isolated Ar⁰–W⁰ atom pair, pair energy minus the sum of the isolated-atom energies, lowest state found by scalar-relativistic LDA (remark: not checked against measurements; lacks spin-orbit coupling, which matters here) → interatomic potential energy U(r) at r = 1.6 Å 10.72 eV, interatomic potential energy U(r) at r = 1.8 Å 4.295 eV, interatomic potential energy U(r) at r = 2 Å 1.714 eV, interatomic potential energy U(r) at r = 2.2 Å 0.804 eV, interatomic potential energy U(r) at r = 2.4 Å 0.384 eV, interatomic potential energy U(r) at r = 2.6 Å 0.111 eV
pristine Ru(0001), ordered monolayer of the carboxylic acid C3H6O2 (R-COOH → RCOO* + ½ H2, R = ethyl), molecules packed at 5.29 per nm², 1 to a cell by rev-vdW-DF2 (remark: not checked against measurements) → average reaction energy per adsorbate (uncoated surface and gas as reference, negative = favourable) -1.48 eV, area-normalised energy of reaction between the uncoated substrate and the vapour (negative when exothermic) -7.8 eV/nm², work function of the unfunctionalized surface 5.33 eV
gas-phase electron-impact dissociative ionization HfCl2(OH)2 + e⁻ → OH⁺ + HfCl2(OH) + 2e⁻ by ωB97M-V//ωB97X-D3(BJ) (remark: not checked against measurements) → 0 K thermochemical threshold energy 18.72 eV
wurtzite GaN with Gd on 8.33% of the cation sites, (0001) film at +3% biaxial strain, one quasi-random Ga44Gd4N48 cell, single domain by r²SCAN (remark: the same calculation in r2SCAN+rVV10 missed its lab check) → piezoelectric modulus d33,f of a laterally clamped film along the surface normal 4.83 pm/V